tetragonal ZrVGe [I4/mmm], (101) surface, a half-occupied layer of V termination above Zr / r²SCAN / moment within spheres of topmost atoms (V): 2.23 μB
rhombohedral Fe2Co2Ge [R-3m], (10-11) surface, a half-occupied layer of Ge termination above Fe / r²SCAN / moment within spheres of topmost atoms (Fe): 3.12 μB / moment within spheres of topmost atoms (Co): 1.79 μB
TiFeSb [F-43m], (100) surface, ending in half a plane of Fe over TiSb / r²SCAN / moment within spheres of topmost atoms (Fe): 2.71 μB / moment within spheres of topmost atoms (Ti): 1.02 μB
rhombohedral FeAlF6 [R-3], (11-20) surface, F termination above F, F and FeAl / r2SCAN+U / moment within spheres of topmost atoms (Fe): 3.85 μB